## amorphous oxide with a metal composition of In:Ga:Zn = 4:1:1, In atom (bonded to 5 O at 2.06 to 2.28 Å), defect-free, quenched sample 7
HSE06 on r2SCAN geometries results
remark: such values missed their lab check, which had only other elements; a learned potential made the glass
¹¹⁵In quadrupolar coupling constant C_Q: -84 MHz

## amorphous In-Ga-O with In:Ga = 2:1, In atom (bonded to 5 O; 3.72 Å from the defect) at an O vacancy (charge +2; the missing O was bonded to 1 In and 2 Ga; nearest metals Ga at 2.1 Å, Ga at 2.2 Å, In at 2.3 Å, Ga at 3.2 Å and In at 3.5 Å)
r2SCAN results
remark: such values missed their lab check, which had only other elements; a learned potential made the glass
¹¹⁵In quadrupolar coupling constant C_Q: -218 MHz
electric field gradient asymmetry parameter: 0.57

## amorphous In-Zn-O with In:Zn = 1:2, In atom (bonded to 5 O; 3.25 Å from the defect) at an O vacancy holding two H (charge +2; as one H on metal and a hydroxyl; the missing O was bonded to 1 In and 3 Zn; nearest metals Zn at 1.7 Å, In at 1.9 Å, Zn at 2.2 Å, Zn at 2.7 Å and In at 3.3 Å)
r2SCAN results
remark: such values missed their lab check, which had only other elements; a learned potential made the glass
¹¹⁵In quadrupolar coupling constant C_Q: 284 MHz
electric field gradient asymmetry parameter: 0.71

## amorphous oxide with a metal composition of In:Ga:Zn = 1:2:1, In atom (bonded to 5 O; 3.96 Å from the defect) at an O vacancy with one H 3.9 Å away (charge -1; as H on metal; the missing O was bonded to 2 Ga and 1 Zn; the metals nearest to the vacant site are Ga at 1.3 Å, Ga at 2.1 Å, In at 2.1 Å, Ga at 3.3 Å and Ga at 3.4 Å)
LAK on r2SCAN geometries results
remark: such values missed their lab check, which had only other elements; a learned potential made the glass; metals trap two of the electrons, and in HSE06 such forms are almost never as stable as charge +1
¹¹⁵In quadrupolar coupling constant C_Q: 289 MHz

## amorphous In-Ga-Zn oxide (In:Ga:Zn = 2:3:1), In atom (bonded to 5 O and 1 H; to 5 O without the defect; 1.95 Å from the defect) at interstitial H (charge -1; as H on metal; nearest metals Ga at 1.9 Å, In at 1.9 Å, Ga at 3.0 Å, Ga at 3.2 Å and Ga at 3.3 Å)
HSE06 on r2SCAN geometries results
remark: such values missed their lab check, which had only other elements; a learned potential made the glass; usually not the lowest form at this charge
¹¹⁵In quadrupolar coupling constant C_Q: 222 MHz

## amorphous oxide with a metal composition of In:Ga:Zn = 1:4:1, In atom (bonded to 6 O; 2.76 Å from the defect) at interstitial H (charge -1; as a hydroxyl; nearest metals Ga at 2.5 Å, Ga at 2.6 Å, In at 2.8 Å, Ga at 2.8 Å and Ga at 3.6 Å)
r2SCAN results
remark: such values missed their lab check, which had only other elements; a learned potential made the glass; metals trap two of the electrons, and in HSE06 such forms are almost never as stable as charge +1; the sign means little, as η is near 1
¹¹⁵In quadrupolar coupling constant C_Q: -159 MHz
electric field gradient asymmetry parameter: 0.97

## amorphous In-Ga-Zn oxide (In:Ga:Zn = 3:1:1), In atom (bonded to 5 O; 2.91 Å from the defect) at interstitial H (charge +1; as a hydroxyl; nearest metals In at 2.6 Å, Ga at 2.7 Å, In at 2.7 Å, In at 2.9 Å and In at 3.0 Å)
r2SCAN results
remark: such values missed their lab check, which had only other elements; a learned potential made the glass
¹¹⁵In quadrupolar coupling constant C_Q: -189 MHz
electric field gradient asymmetry parameter: 0.70

## amorphous In-Ga-O with In:Ga = 1:2, In atom (bonded to 5 O; 2.93 Å from the defect) at an O vacancy (charge +2; the missing O was bonded to 1 In and 2 Ga; nearest metals Ga at 2.1 Å, Ga at 2.2 Å, In at 2.9 Å, In at 3.3 Å and Ga at 3.4 Å)
HSE06 on r2SCAN geometries results
remark: such values missed their lab check, which had only other elements; a learned potential made the glass
¹¹⁵In quadrupolar coupling constant C_Q: -524 MHz

## amorphous InGaZnO4 of low density (4.75 g/cm³), In atom (bonded to 4 O; to 5 O without the defect; 2.48 Å from the defect) at an O vacancy (charge +2; the missing O was bonded to 1 In and 3 Zn; nearest metals Zn at 2.0 Å, Zn at 2.5 Å, In at 2.5 Å, Zn at 2.9 Å and Zn at 3.2 Å)
HSE06 on r2SCAN geometries results
remark: such values missed their lab check, which had only other elements; a learned potential made the glass
¹¹⁵In quadrupolar coupling constant C_Q: 258 MHz

## amorphous oxide with a metal composition of In:Ga:Zn = 2:1:2, In atom (bonded to 5 O; to 4 O without the defect; 2.66 Å from the defect) at interstitial H (charge -1; as a hydroxyl; nearest metals Zn at 2.5 Å, In at 2.7 Å, In at 2.8 Å, In at 3.0 Å and Zn at 3.1 Å)
HSE06 on r2SCAN geometries results
remark: such values missed their lab check, which had only other elements; a learned potential made the glass; metals trap two of the electrons, and in HSE06 such forms are almost never as stable as charge +1; includes a lasting rearrangement of the glass
¹¹⁵In quadrupolar coupling constant C_Q: 220 MHz

## amorphous oxide with a metal composition of In:Ga:Zn = 4:2:3, In atom (bonded to 5 O; 3.97 Å from the defect) at an O vacancy holding one H (charge -1; as H on metal; the missing O was bonded to 1 In, 1 Ga and 2 Zn; nearest metals Ga at 1.7 Å, Zn at 1.9 Å, Zn at 1.9 Å, In at 2.6 Å and Ga at 3.2 Å)
r2SCAN results
remark: such values missed their lab check, which had only other elements; a learned potential made the glass; metals trap two of the electrons, and in HSE06 such forms are almost never as stable as charge +1; the sign means little, as η is near 1
¹¹⁵In quadrupolar coupling constant C_Q: -163 MHz
electric field gradient asymmetry parameter: 0.95

## amorphous In-Ga-O with In:Ga = 1:5, In atom (bonded to 6 O; 3.97 Å from the defect) at interstitial H (charge -1; as a hydroxyl; nearest metals Ga at 2.2 Å, Ga at 2.3 Å, Ga at 2.3 Å, Ga at 2.6 Å and Ga at 2.7 Å)
r2SCAN results
remark: such values missed their lab check, which had only other elements; a learned potential made the glass; metals trap two of the electrons, and in HSE06 such forms are almost never as stable as charge +1; includes a lasting rearrangement of the glass
¹¹⁵In quadrupolar coupling constant C_Q: 173 MHz
electric field gradient asymmetry parameter: 0.75

## amorphous In-Zn-O with In:Zn = 2:1, In atom (neighbours O at 2.05, 2.05, 2.13, 2.13 and 2.48 Å; nearest metal Zn at 3.21 Å; 3.12 Å from the defect) at interstitial H (charge +1; as a hydroxyl; nearest metals Zn at 2.3 Å, Zn at 2.4 Å, In at 2.7 Å, Zn at 2.9 Å and In at 2.9 Å)
LAK on r2SCAN geometries results
remark: such values missed their lab check, which had only other elements; a learned potential made the glass
¹¹⁵In quadrupolar coupling constant C_Q: 203 MHz
electric field gradient asymmetry parameter: 0.78

## amorphous In-Zn oxide (In:Zn = 5:1), In atom (bonded to 5 O at 2.05 to 2.30 Å), defect-free, quenched sample 6
r2SCAN results
remark: such values missed their lab check, which had only other elements; a learned potential made the glass
¹¹⁵In quadrupolar coupling constant C_Q: -247 MHz
electric field gradient asymmetry parameter: 0.54

## amorphous oxide with a metal composition of In:Ga:Zn = 10:1:1, In atom (bonded to 6 O at 2.04 to 2.35 Å), defect-free, quenched sample 6
HSE06 on r2SCAN geometries results
remark: such values missed their lab check, which had only other elements; a learned potential made the glass; the sign means little, as η is near 1
¹¹⁵In quadrupolar coupling constant C_Q: 283 MHz

## amorphous In-Ga-O with In:Ga = 1:1, In atom (bonded to 5 O; to 6 O without the defect; 2.12 Å from the defect) at an O vacancy (charge +2; the missing O was bonded to 4 In; nearest metals In at 2.1 Å, In at 2.2 Å, In at 2.2 Å, In at 2.2 Å and Ga at 3.4 Å)
LAK on r2SCAN geometries results
remark: such values missed their lab check, which had only other elements; a learned potential made the glass
¹¹⁵In quadrupolar coupling constant C_Q: -251 MHz

## amorphous oxide with a metal composition of In:Ga:Zn = 3:2:1, In atom (bonded to 4 O and 1 H; to 5 O without the defect; 1.99 Å from the defect) at interstitial H (charge -1; as H on metal; nearest metals Zn at 1.7 Å, In at 2.0 Å, Ga at 3.0 Å, In at 3.3 Å and Zn at 3.4 Å)
LAK on r2SCAN geometries results
remark: such values missed their lab check, which had only other elements; a learned potential made the glass; usually not the lowest form at this charge; includes a lasting rearrangement of the glass
¹¹⁵In quadrupolar coupling constant C_Q: 214 MHz

## amorphous In2O3, In atom (bonded to 5 O at 2.05 to 2.21 Å), defect-free, quenched sample 6
r2SCAN results
remark: such values missed their lab check, which had only other elements; a learned potential made the glass
¹¹⁵In quadrupolar coupling constant C_Q: -181 MHz
electric field gradient asymmetry parameter: 0.76

## amorphous oxide with a metal composition of In:Ga:Zn = 3:1:2, In atom (bonded to 6 O; 2.79 Å from the defect) at interstitial H (charge -1; as a hydroxyl; nearest metals Ga at 2.3 Å, In at 2.6 Å, In at 2.8 Å, In at 2.8 Å and Ga at 3.0 Å)
r2SCAN results
remark: such values missed their lab check, which had only other elements; a learned potential made the glass; it may ionize in a larger cell; metals trap two of the electrons, and in HSE06 such forms are almost never as stable as charge +1
¹¹⁵In quadrupolar coupling constant C_Q: -97 MHz
electric field gradient asymmetry parameter: 0.51

## amorphous In-Zn-O with In:Zn = 1:1, In atom (bonded to 5 O at 2.09 to 2.27 Å), defect-free, quenched sample 5
r2SCAN results
remark: such values missed their lab check, which had only other elements; a learned potential made the glass
¹¹⁵In quadrupolar coupling constant C_Q: -270 MHz
electric field gradient asymmetry parameter: 0.75

## amorphous In-Zn-O with In:Zn = 1:3, In atom (bonded to 5 O at 2.08 to 2.22 Å), defect-free, quenched sample 5
HSE06 on r2SCAN geometries results
remark: such values missed their lab check, which had only other elements; a learned potential made the glass
¹¹⁵In quadrupolar coupling constant C_Q: -163 MHz

## amorphous In-Ga-Zn oxide (In:Ga:Zn = 1:1:4), In atom (bonded to 5 O; 3.03 Å from the defect) at an O vacancy holding one H (charge +1; as H on metal; the missing O was bonded to 1 In and 2 Zn; nearest metals Zn at 1.7 Å, Zn at 1.7 Å, Zn at 2.8 Å, In at 3.0 Å and In at 3.3 Å)
HSE06 on r2SCAN geometries results
remark: such values missed their lab check, which had only other elements; a learned potential made the glass; includes a lasting rearrangement of the glass
¹¹⁵In quadrupolar coupling constant C_Q: 243 MHz

## amorphous In-Ga-Zn oxide (In:Ga:Zn = 2:1:3), In atom (bonded to 5 O; 3.59 Å from the defect) at interstitial H (charge -1; as a hydroxyl; nearest metals Zn at 2.4 Å, Zn at 2.5 Å, Ga at 2.5 Å, In at 2.8 Å and Ga at 3.0 Å)
LAK on r2SCAN geometries results
remark: such values missed their lab check, which had only other elements; a learned potential made the glass; metals trap two of the electrons, and in HSE06 such forms are almost never as stable as charge +1; includes a lasting rearrangement of the glass
¹¹⁵In quadrupolar coupling constant C_Q: 253 MHz